Simulation summary

Formula & Space group & Case & Theory & Remark & Result \\
\hline
VMgCaI$_{6}$ & #149 & - & r²SCAN+D3(BJ) & - & lowest optical phonon at the zone centre (negative if imaginary) 46.81 cm⁻¹ \\
Hf6NiGe2 & P-62m & -1% uniaxial strain along [0001] & r²SCAN & - & lowest optical phonon at the zone centre (negative if imaginary) 97.50 cm⁻¹ \\
Zn$_{3}$CdS$_{3}$Se & #160 & - & PBEsol & - & lowest optical phonon at the zone centre (negative if imaginary) 40.02 cm⁻¹ \\
SnHgAg$_{2}$S$_{3}$Se & #8 & uniaxial strain ∥ [010]: -1% & PET-MAD-S 1.6 (machine-learned potential) & - & lowest optical phonon at the zone centre (negative if imaginary) 21.44 cm⁻¹ \\
PbGeTe4 & I422 & +1% biaxial strain in the (001) plane & LDA & - & lowest optical phonon at the zone centre (negative if imaginary) -94.56 cm⁻¹ \\
PbCd$_{3}$Se$_{4}$ & #47 & - & HSE06 & - & lowest optical phonon at the zone centre (negative if imaginary) -38.51 cm⁻¹ \\
NaCa$_{2}$AsO & P4/mmm, #123 & - & SOGGA & - & lowest optical phonon at the zone centre (negative if imaginary) 103.3 cm⁻¹ \\
Cu$_{3}$Zr$_{3}$SiGe$_{2}$ & #189 & - & HSE06 & - & lowest optical phonon at the zone centre (negative if imaginary) 125.0 cm⁻¹ \\
ordered CdSe$_{0.25}$Te$_{0.75}$ & #38 & - & r²SCAN & - & lowest optical phonon at the zone centre (negative if imaginary) 28.63 cm⁻¹; mean lattice thermal conductivity at 300 K 4.474 W/(m K); mean lattice thermal conductivity at 300 K with a single isotope of each element 4.532 W/(m K) \\
Ti5VNiPd & Pmm2 & +4.5% biaxial strain in the (100) plane & HSE06 & - & lowest optical phonon at the zone centre (negative if imaginary) 123.0 cm⁻¹ \\
B19 PtV & #51 & ε = +4.5% along [001], all other strain components zero & r²SCAN & - & lowest optical phonon at the zone centre (negative if imaginary) 76.99 cm⁻¹ \\
CsRbK2Au2Sb2 & Pm & -1.5% biaxial strain in the (001) plane, other dimensions held & PBEsol & - & lowest optical phonon at the zone centre (negative if imaginary) 28.98 cm⁻¹ \\
ZnNiPdCa$_{2}$ & #44 & biaxially strained by +3% in the (001) plane, cell otherwise fixed & PET-OMat-S (machine-learned potential) & - & lowest optical phonon at the zone centre (negative if imaginary) 88.09 cm⁻¹ \\
In$_{2}$CdGeSbAs$_{3}$ & #8 & ε = +1.5% along [010], all other strain components zero & r²SCAN & doubtful: differences from other cells or methods may come from unequal k-meshes, smearings or other settings & lowest optical phonon at the zone centre (negative if imaginary) 46.21 cm⁻¹ \\
Na2AsPS4 & P1 & +2% uniaxial strain along [001] & r²SCAN & - & lowest optical phonon at the zone centre (negative if imaginary) 61.37 cm⁻¹; mean electronic relative permittivity 4.825; long-wavelength refractive index (mean over directions) 2.196 \\
Ir$_{3}$Nb & #221 & at 2 gigapascals & HSE06 & - & lowest optical phonon at the zone centre (negative if imaginary) 143.7 cm⁻¹ \\